Simulation summary

HfO2 in Pca21, Al on Hf's site next to Al on Hf's site, charge -1, spin 1/2, about C1 symmetry, nucleus: Hf with 7 O at 2.05 to 2.33 Å, 3.48 Å from the atom with the most spin / PBEsol on HSE06 geometries (remark: this charge is never the stable one; the electron may be partly the host's own; the isotropic part lacks core polarization) / ¹⁷⁷Hf isotropic hyperfine parameter a_iso -5.65 MHz / dipolar ¹⁷⁷Hf hyperfine coupling constant T (A∥ = a_iso + 2T) 0.30 MHz